DFT results

tetragonal FeSi2(110) surface, slab thickness = 7.6 Å
functional: HISS
remark: doubtful: it includes the strain energy of another functional's geometry
E_surf: 2.42 J/m²

hexagonal Zr6Ga2P [No. 189]
functional: DFT (PBEsol)
mean density of states in a window of roughly ±0.4 eV centred on EF: 0.930 states/eV per atom
shear modulus (VRH average): 65.04 GPa
E_VRH: 166.6 GPa
elastic constant C11: 214.1 GPa
elastic constant C12: 80.56 GPa
elastic constant C13: 89.03 GPa